According to binary-encounter-Bethe (BEB) theory on Hartree-Fock orbitals with an ωB97M-V threshold, gaseous HfCp2(OMe)2 (name: bis(cyclopentadienyl)dimethoxohafnium) (remark: not checked against measurements; Hartree-Fock's electronic state may differ from DFT's) has a total electron-impact ionization cross section at 10 eV of 0.726 Å², a total electron-impact ionization cross section at 12 eV of 2.23 Å², a total electron-impact ionization cross section at 15 eV of 5.05 Å², a total electron-impact ionization cross section at 20 eV of 11.7 Å², a total electron-impact ionization cross section at 30 eV of 22.1 Å² and a total electron-impact ionization cross section at 50 eV of 31.2 Å².
At the HSE06 ΔSCF on r2SCAN+rVV10 geometries level, a C atom (in C10H24MoN3; bonded to 3 H and C; one of 6 alike) of the adsorbed product of the step N-H* + Mo(NtBu)2(NMe2)2 → N-Mo(NtBu)2(NMe2)* + HNMe2 on (0001)-oriented β-Si$_{3}$N$_{4}$ with surface concentrations of 6.0 × 10¹⁴ NH$_{2}$/cm² and 6.0 × 10¹⁴ NH/cm² (coverage 0.67 per nm²) (remark: its lab check passed, but had no case like this; the product may have lower forms) shows a core-level C 1s binding energy (from the vacuum level of the adsorbate-free surface, calibrated to one measured line) of 289.18 eV.
According to DD-PBE0 on HSE06 geometries, the H$_{\mathrm{i}}$-F$_{\mathrm{i}}$ complex in α-quartz SiO$_{2}$ (charge +1, spin 1/2, about C1 symmetry, nucleus: Si with 4 O at 1.60 to 1.63 Å, 3.06 Å from the atom with the most spin) (remark: HSE06, which gave the structure, may spread the hole too far) has a net spin on the atom (in its Voronoi cell) of -0.001 electrons.
According to r2SCAN-D4//PBE0-D3(BJ), the gas-phase reaction Al(CH3CH(CH3)O)(CH3)2 → Al(CH3CHO)(CH3)2 + CH3 (remark: not checked against measurements) has a reaction enthalpy at 298 K of 318.7 kJ/mol.
According to PBEsol + Boltzmann transport with a constant relaxation time, La$_{3}$Sn$_{7}$ (No. 65) (r2SCAN structure, axes a < c < b) (remark: the same calculation in r2SCAN missed its lab check on Hall coefficients for a constant mean free path) has an ordinary weak-field Hall coefficient at 295 K (negative if electron-like) (field along a) of 0.097 ×10⁻¹⁰ m³/C, an ordinary weak-field Hall coefficient at 295 K (negative if electron-like) (field along b) of -5.97 ×10⁻¹⁰ m³/C, an ordinary weak-field Hall coefficient at 295 K (negative if electron-like) (field along c) of 11.3 ×10⁻¹⁰ m³/C and an ordinary weak-field Hall coefficient at 295 K (negative if electron-like) (averaged over directions) of 1.82 ×10⁻¹⁰ m³/C.
At the DD-r2SCAN level, interstitial Zn in diamond cubic Si (Fd-3m) (in its lowest form at each charge) shows a relaxation volume (charge 0) of 9.6 Å³, a slope of the formation energy with tensile biaxial strain in the (001) plane (charge 0) of -75 meV/% and a slope of the formation energy with tensile strain under uniaxial stress along [110] (charge 0) of -35 meV/%.
According to hybrid DFT (HSE06), Ti on Si's site in 4H-SiC (P63mc) (4H polytype, charge -1, spin 1/2, on the quasi-cubic site of Si, about C1 symmetry, nucleus: Si with 4 C at 1.84 to 1.91 Å, 3.02 Å from the atom with the most spin) (remark: not fully relaxed; sensitive to the k-mesh) has a net spin on the atom (in its Voronoi cell) of 0.009 electrons, a net s spin on the atom (in its PAW sphere) of 0.004 electrons, a net p spin on the atom (in its PAW sphere) of 0.002 electrons and a net d spin on the atom (in its PAW sphere) of 0.002 electrons.
According to DFT (LDA), wurtzite-type GaN with scandium substituted on 41.7% of the cation sites (stress-free, one quasi-random Ga28Sc20N48 cell) (remark: the same calculation in r2SCAN+rVV10 missed its lab check) has an optical permittivity perpendicular to c of 6.25 and an optical permittivity along c of 6.49.
At the DFT (LDA) level, non-polar orthorhombic (Pbcn) HfO2 with Ti on 18.8% of the cation sites (stress-free, one quasi-random Hf26Ti6O64 cell) (remark: not checked against measurements) shows an energy relative to the polar Pca21 phase of 65.6 meV per formula unit.
At the hybrid DFT (HSE06) level, I on N's site in free-standing monolayer h-BN (remark: a further charge may be stable) shows a most stable charge with Fermi level in mid gap of 0.00 e, a highest stable charge of 1 e and a lowest stable charge of -1 e.
At the hybrid DFT (HSE06) level, substitutional F on the O site in amorphous In-Ga-O (In:Ga = 1:5) (at an O site originally bonded to Ga at 1.84 Å, Ga at 1.84 Å, Ga at 1.92 Å, Fermi level at the conduction band minimum, against ½F2 and ½O2) (remark: a learned potential made the glass; not checked against measurements; one site in one model) shows a formation energy (charge +1) of 0.74 eV and a formation energy (charge -1) of 1.13 eV.
At the optB88-vdW//rev-vdW-DF2 level, the reaction Rh(C2H4)2(Cp)* → Rh(cyclo[CCHCHCHCH])(C2H4)2* + H* on Rh(111) precovered with 1.9 (Cp) per nm² (1.57 nm² cell) (remark: the same calculation in rev-vdW-DF2 missed its lab check on clean surfaces' barriers; any barrier to entering the layer is left out) shows an energy of the transition state relative to the gas-phase reactant of -0.60 eV.
At the r2SCAN+rVV10 level, Mg/W co-substituted wurtzite GaN with cation-site fractions of 25% Mg and 8.33% W (stress-free, one quasi-random Ga32Mg12W4N48 cell, single domain) shows a clamped-ion piezoelectric constant e33 of -0.77 C/m², an internal-strain part of the piezoelectric constant e33 of 1.80 C/m² and a clamped-ion elastic constant C33 of 400 GPa.
At the r2SCAN+rVV10 level, NH$_{3}$ on fluorinated α-Al$_{2}$O$_{3}$(1$\bar{1}$02) with a terminal F coverage of 8.2 nm⁻² and a bridging F coverage of 8.2 nm⁻² (coverage 0.82 per nm², intact) (remark: the surface is metastable, as it has a lower form; a bond of the surface opens) shows a deformation energy of the surface of 1.78 eV, a deformation energy of the adsorbate of 0.01 eV, an interaction energy of the deformed adsorbate and surface of -3.41 eV, a nonlocal dispersion term of the adsorption energy of -0.14 eV, a zero-point energy change on adsorption of 0.17 eV and a highest harmonic wavenumber of the adsorbate of 3512 cm-1.
According to r2SCAN-D4/SMD//B3LYP-D4, the aqueous cleavage of the Si-N bond of Si(NH2)2F-NHSiH3 (a cluster model of silicon nitride) by acid hydrolysis with H3O⁺ (2 further explicit waters, etchant at 1 mol/L, associative path) (remark: this method missed its lab check; probably overstates the barrier, as another protonated group would leave first; another path, with a much lower barrier, may be taken instead; ωB97M-V's Si-N barriers are far below those from measured etch rates) has a Gibbs energy barrier at 25 °C (largest rise from the reactants or any minimum reached first) of 30.9 kJ/mol and a log10 of the Eyring rate per bond in s⁻¹ (25 °C, 1 mol/L of etchant) of 7.4.
According to LAK on r2SCAN geometries, an In atom (bonded to 5 O; 3.74 Å from the defect) at an O vacancy holding one H (charge +1; as H on metal; the missing O was bonded to 3 In; nearest metals In at 1.9 Å, In at 2.3 Å, In at 2.4 Å, In at 3.4 Å and In at 4.0 Å) in In$_{2}$O$_{3}$ with an amorphous structure (remark: such values missed their lab check, which had only other elements; a learned potential made the glass) has a quadrupole coupling C_Q of ¹¹⁵In of -88 MHz.